At the PBE+D3(BJ) level, an isolated sheet of MoReS3Se (space group Pm, monoclinic) (2-layer stack) shows a cleavage energy of 0.65 J/m².
According to PBE+D3(BJ), an isolated sheet of 3R-moly disulfide (5-layer stack) has a cleavage energy of 0.55 J/m².
At the PBE+D3(BJ) level, an isolated sheet of PbHgSeTe (space group P63mc, hexagonal) (1 ML) shows a cleavage energy of 0.33 J/m².
According to PET-MAD-S 1.6+D3(BJ) (machine-learned potential), a sheet of Ga2TeSe (space group P63mc) (2 layers) has a cleavage energy of 0.30 J/m².